Simulation summary

crystal; case; method; remark; O 1s binding energy shift relative to the average inside the amorphous Y2O3 [eV]
Y2O3 on SiO2 (both amorphous); "O atom (bonded to 4 Y at 2.26 to 2.38 Å; 5.4 Å into the amorphous Y2O3 from the interface) in a stack"; r2SCAN ΔSCF on HSE06 geometries; "atoms' shifts narrowly missed their lab check; one small model of the interface"; 0.07